Computed values

1. cubic HfNF (F4̄3m), -3.6% uniaxial strain along [111], other dimensions held: GGA-PBEsol mean nearest-neighbour distance 2.154 angstrom, minimum first-shell distance around Hf 2.138 angstrom, longest center-to-vertex distance in the Hf coordination polyhedron 2.212 angstrom